praseodymium-doped HfO2 in the polar Pca2_1 phase, Pr on 12.5% of cation sites with compensating V_O on 3.12% of O sites, relaxed lattice parameters and positions (zero stress), one Hf28Pr4O62 SQS, no configurational averaging by LDA (remark: not checked against measurements; the polar phase is strongly distorted) → ε_∞ (mean) 5.07
the aqueous oxidation of the Si-H bond of Si(SiH3)3-H (a cluster model of silicon) by peracetic acid with HF, 3 further explicit waters, etchant at 1 mol/L, its parts already together, one-step oxidation by ωB97M-V/SMD//B3LYP-D4 (remark: this method missed its lab check; B3LYP-D4 and ωB97M-V disagree, so the saddle may be misplaced; probably too high, as this functional overestimates saddles with a long O-O bond) → overall free-energy barrier ΔG‡ (25 °C, largest climb from the reactants or any earlier minimum) 140.5 kJ mol⁻¹, log10(k_Eyring/s⁻¹) per bond at 25 °C with 1 mol/L pre-associated etchant -11.8
the gas-phase dissociative ionization e⁻ + MoEtCl3 → MoCl3 + C2H5⁺ + 2 e⁻ by ωB97M-V//ωB97X-D3(BJ) (remark: not checked against measurements) → thermochemical threshold E_th(0 K) 10.12 eV
a-HfO2 (6.7 OH/nm²), reaction OH* + CF3COOH → O2CCF3* + H2O, A = 1.19 nm², P = 10 Pa by transition-state theory on ωB97M-V//r2SCAN+rVV10 (remark: r2SCAN+rVV10 missed its lab check on sticking probabilities; an upper limit; no saddle was found; one patch of a glass that a learned potential made; with estimated vibrations) → log10 of the net turnover frequency in s⁻¹ at 150 °C, neglecting competing reactions 4.4, log10 of the net turnover frequency in s⁻¹ at 250 °C, neglecting competing reactions 4.3, log10 of the net turnover frequency in s⁻¹ at 350 °C, neglecting competing reactions 4.3, log10 of the net turnover frequency in s⁻¹ at 450 °C, neglecting competing reactions 4.3
a-InGaZnO4 (low density, 5.53 g/cc), O atom (bonded to 1 Ga and 2 Zn; to 1 Ga and 3 Zn without the defect; 2.24 Å from the defect) at interstitial H (charge -1; as a hydroxyl; nearest metals Zn at 2.4 Å, Zn at 2.4 Å, Ga at 2.5 Å, In at 2.9 Å and Ga at 2.9 Å) by HSE06 on r2SCAN geometries (remark: such values missed their lab check; a learned potential made the glass; metals trap two of the electrons, and in HSE06 such forms are almost never as stable as charge +1; includes a lasting rearrangement of the glass) → ¹⁷O quadrupole coupling C_Q (eQV_zz/h) 3.93 MHz
α-quartz SiO2, P substitutional on Si, charge 0, spin 1/2, about C2 symmetry, nucleus: Si with 4 O at 1.60 to 1.63 Å, 3.06 Å from the atom with the most spin, mean of 2 alike by r2SCAN on HSE06 geometries (remark: this charge is never the stable one; the isotropic part lacks core polarization) → isotropic part of the ²⁹Si hyperfine tensor 0.39 MHz, axial component b of the ²⁹Si hyperfine tensor (A∥ = a + 2b) 0.26 MHz
gas-phase DI channel e⁻ + HfCl(OH) → 2e⁻ + Hf(OH)⁺ + Cl by ωB97M-V//ωB97X-D3(BJ) (remark: not checked against measurements; the spin-orbit correction may lower a closed shell slightly too much; spin-contaminated) → thermochemical threshold E_th(0 K) 11.62 eV
conversion of surface-bound NH3 to surface-bound NH2 and one H adatom on Ru(0001) with acac preadsorbed at an areal density of 2.5 nm⁻², 1.59 nm² cell, acac: acetylacetonate by rev-vdW-DF2 (remark: the barrier may be too high, as the path starts above the reactants' lowest state) → length of the breaking N-H bond in the transition state 1.42 Å, modulus of the imaginary harmonic frequency of the transition structure on a rigid slab 1263 1/cm, net atomic Bader charges summed over the adsorbate in the transition state -0.17 e, ZPE difference between transition state and initial state -0.25 eV
an O vacancy with added N near the interface of amorphous Al2O3 on amorphous InGaZnO4, 1.2 Å into the amorphous Al2O3 from interface 1 by HISS (remark: one site in one model; a metastable level in HSE06; includes a wider rearrangement of the stack; the same calculation in HSE06 missed its lab check) → +3/+2 trap level above the valence band edge of amorphous InGaZnO4 1.46 eV
the gas-phase dissociation GaF3(C2H4)⁺ (in loosely held pieces) → GaF3 + C2H4⁺ by ωB97M-V//ωB97X-D3(BJ) (remark: not checked against measurements) → fragmentation energy at 0 K 0.49 eV
unimolecular decomposition of As2H4 to 2 AsH2 in the gas phase, parent molecule: diarsane by PBE0-D3(BJ)//ωB97X-D3(BJ) (remark: not checked against measurements) → bond cleavage energy at 0 K 2.08 eV
rhombohedral LaAlO3 (R-3c), La vacancy, most stable configuration of each charge state by HSE06 (remark: rough, as the host's stress is far from linear; the supercell may bias an open shell's anisotropy; not checked against measurements) → rate of change of the formation energy with equibiaxial tensile strain in (001), charge -2, Fermi level at the top of the valence band 70 meV/%, rate of change of the formation energy with uniaxial-stress tensile strain along [100], q = -2, Fermi energy at the valence band edge, lowest value over orientations -68 meV/%, max ∂E_form/∂ε for [100] uniaxial stress, tension positive, maximum taken over orientations, charge state q = -2, ε_F = VBM 57 meV/%
CuAl (C2/m), 0.2 at.% excess Al, monoclinic angle β = 125° by PBEsol + transition-state theory with r2SCAN vibrations (remark: the same calculation in r2SCAN missed its lab check on diffusion in compounds; leaves out a mechanism that could be faster; a lower path may exist) → E_a(Cu, ∥ c, 300 °C) for net transport, non-tracer 1.40 eV, log10 D_Cu (cm²/s) at 100 °C, ∥ c, net transport, not tracer -22.0, log10 D_Cu (cm²/s) at 300 °C, ∥ c, net transport, not tracer -15.3, log10 D_Cu (cm²/s) at 400 °C, ∥ c, net transport, not tracer -13.5
Cu (Fm-3m), cleavage through a sheet of Rh on Cu sites in the (111) plane, 4.52 Rh per nm² or 1 per 4 primitive cells of the plane, neutral cell, cut between atomic planes 2.06 Å apart by PBEsol on rescaled r2SCAN geometries (remark: not checked against measurements) → change in work of separation per Rh solute atom vs. the undoped crystal, without surface relaxation 0.22 eV, σ_max of the rigid traction–separation curve (estimated at the r²SCAN peak position) 25.7 GPa, peak traction change Δσ_max/σ_max,0 relative to the pure crystal (estimated at the r²SCAN peak opening) 8.4 %
a-In–Ga–Zn–O with cation ratio In:Ga:Zn = 3:1:2, O atom (neighbours Ga at 1.82 Å (which has 4 O), In at 2.11 Å (5 O), Zn at 2.18 Å (4 O), In at 2.22 Å (6 O); 1.58 Å from the defect) at an O vacancy (charge +2; the missing O was bonded to 1 In, 2 Ga and 1 Zn; nearest metals Zn at 2.0 Å, In at 2.1 Å, Ga at 2.2 Å, Ga at 2.3 Å and In at 3.7 Å) by r2SCAN ΔSCF (remark: not checked against measurements; a learned potential made the glass; includes a lasting rearrangement of the glass; without the cell's charged background, about 0.2 eV higher per unit of positive charge) → O 1s BE shift vs. mean O BE of the defect-free film 0.68 eV
TiSi2 (Cmcm), Al substitutional on Si, Si 4c site with nearest-neighbor Si at 2.51 Å by r²SCAN → relaxation volume in a 216-site supercell 2.3 Å³, minimum interatomic distance between the defect atom and Si 2.53 Å, Bader charge of the Al defect atom 1.30 e
reaction Ni(tmeda)* → Ni(CH3N(CH2)CH2CH2N(CH3)CH3)* + H* on Al/Ni-terminated NiAl(110), tmeda: tetramethylethylenediamine by RPBE//rev-vdW-DF2 (remark: the barrier may be too low, as DFT didn't follow the whole path) → activation barrier relative to the adsorbed reactant 1.02 eV
*NH2N → *NH2 + *N over Rh(211) by harmonic transition-state theory on RPBE//rev-vdW-DF2 → log10 of the forward rate constant in s⁻¹ at 200 °C 6.0, log10 of the forward rate constant in s⁻¹ at 300 °C 7.1, log10 of the forward rate constant in s⁻¹ at 400 °C 7.8, log₁₀(k_−1/s⁻¹), reverse step, per site with θ = 1 for each reacting adsorbate, T = 300 °C -6.1
3C-SiC (F-43m), O at an interstitial site, electrically neutral by r²SCAN (remark: rough, as an atom is too loosely held to be harmonic) → bond-stretching force constant k between O and its nearest C neighbor 28.3 eV/Å², bond-stretching force constant k between O and its nearest Si neighbor 30.6 eV/Å², radial O–Si force constant k_r (2nd closest neighbouring Si atom) -1.0 eV/Å², bond-stretching force constant between oxygen and each of its 2nd to 3rd closest carbon atoms 5.2 eV/Å²
interstitial H in a stack of monoclinic HfO2(001) sandwiched between TaN(001) electrodes, depth in electrode 3.3 Å (from interface 1), sheet density 7.5×10¹³ cm⁻² by LAK (remark: one site in one model; includes a wider rearrangement of the stack; only its sign was checked against measurements) → electron barrier shift (positive for an increase in effective work function) 0.00 eV
dissociative electron attachment to gas-phase BH(OH)2 yielding B(OH)2⁻ + H by PBE0-D3(BJ)//ωB97X-D3(BJ) (remark: not checked against measurements) → thermochemical threshold E_th(0 K) 3.99 eV
beta-Si3N4, N on the Si site, charge +2, spin 1/2, about Cs symmetry, nucleus: N with 3 Si at 1.72 to 1.76 Å, 2.77 Å from the atom with the most spin, mean of 2 alike by HSE06 → smallest-magnitude principal value of the ¹⁴N hyperfine tensor 2.86 MHz, principal component of A(¹⁴N) with the second-largest magnitude 2.87 MHz, ¹⁴N HFC tensor principal value of greatest magnitude 14.1 MHz, part of the ¹⁴N hyperfine constant a_iso due to core-electron spin polarization -3.54 MHz
gas-phase dissociative electron attachment e⁻ + Mo(CO)(PMe3) → Mo(CO)⁻ + PMe3 by r2SCAN-D4//ωB97X-D3(BJ) (remark: not checked against measurements; a ground state's spin is unsure) → thermochemical threshold E_th(0 K) 0.92 eV
Si, substitutional Co atom, charge -2, spin 3/2, about Td symmetry, nucleus: Si with 4 Si at 2.35 to 2.36 Å, 7.71 Å from the atom with the most spin, mean of 12 alike by PBEsol on HSE06 geometries (remark: sensitive to the k-mesh; the isotropic part lacks core polarization) → isotropic part of the ²⁹Si hyperfine tensor -1.99 MHz, axial component b of the ²⁹Si hyperfine tensor (A∥ = a + 2b) -0.50 MHz
initially bare wurtzite ZnO(10-10) with 6.0 O/nm² each replaced by 2 Cl, simulation cell with a 1.34 nm² cross-section parallel to the surface by r2SCAN+rVV10 → initial mean Bader charge of surface Zn later bonded to 1 added Cl 1.27 e, Q_Bader (mean, after modification) of surface Zn bonded to 1 added Cl 1.27 e, initial mean bond distance to back-bonded O neighbours, intact bonds, for surface Zn that takes up 1 added Cl 1.932 Å, ⟨d(Zn–O)⟩ of the intact back bonds after modification for surface Zn bonded to 1 of the added Cl atoms 1.972 Å
amorphous In-Zn oxide (In:Zn = 1:3), H atom (neighbours Zn at 1.71 Å (which has 5 O), Zn at 1.72 Å (4 O); nearest O at 2.33 and 2.62 Å) at interstitial H (charge -1; as H on metal; nearest metals Zn at 1.7 Å, Zn at 1.7 Å, In at 2.6 Å, Zn at 2.8 Å and Zn at 3.0 Å) by r²SCAN (remark: such values missed their lab check, which had only other elements; a learned potential made the glass; usually not the lowest form at this charge; includes a lasting rearrangement of the glass) → C_Q (e²qQ/h) of ²H 0.063 MHz, EFG asymmetry parameter η 0.26
*CH3NHC → *CH3NC + *H over W(110) by optB88-vdW//rev-vdW-DF2 (remark: not checked against measurements) → ΔE_rxn (species adsorbed separately) -0.56 eV
tetragonal (P42/nmc) ZrO2 with La on 12.5% of the cation sites, Ge on 6.25% of the cation sites and compensating vacancies on 3.12% of the O sites, stress-free, one quasi-random Zr26La4Ge2O62 cell by LDA (remark: the same calculation in r2SCAN+rVV10 missed its lab check; the tetragonal cell is distorted, and is tetragonal only on average) → mean static dielectric constant at fixed strain 32.4, lowest eigenvalue of the clamped static dielectric tensor 27.9, intermediate principal static dielectric constant (strain-clamped) 29.5, largest principal static relative permittivity ε^S 39.9
2H-MoTe2 (P63/mmc), interstitial Cu by DD-RSH-CAM → Cu–Te nearest-neighbour bond length for charge +1 2.48 Å, Cu–Te nearest-neighbour bond length for charge 0 2.49 Å
polar orthorhombic (Pca21) Hf0.5Zr0.5O2 with Ce on 6.25% of the cation sites, (001) film at -1% biaxial strain, one quasi-random Hf15Zr15Ce2O64 cell, uniform polarization reversal through the tetragonal structure by LDA (remark: not checked against measurements) → barrier height for polarization switching 42.8 meV per formula unit, energy difference between the reversed and initial states at fixed dopant positions 2.7 meV per formula unit, P_s along c (ΔP/2) 56.0 μC/cm2
the reaction Ir(EtCp)(cod)(g) + 81/4 O2(g) → Ir(s) + 15 CO2(g) + 21/2 H2O(g), cod: 1,5-cyclooctadiene by rev-vdW-DF2 (remark: this method missed its lab check, putting depositions too far uphill) → reaction energy (electronic) -83.87 eV, reaction Gibbs energy at 200 °C with all gaseous species at partial pressures of 1 bar -86.20 eV, reaction Gibbs energy at 300 °C with all gaseous species at partial pressures of 1 bar -86.78 eV, reaction Gibbs energy at 400 °C with all gaseous species at partial pressures of 1 bar -87.37 eV
loss of H⁻ from CoH2 on gas-phase electron attachment to leave neutral CoH by B2GP-PLYP-D3(BJ)//ωB97X-D3(BJ) (remark: not checked against measurements; spin-contaminated; an electronic state is unsure) → thermochemical threshold E_th(0 K) 2.34 eV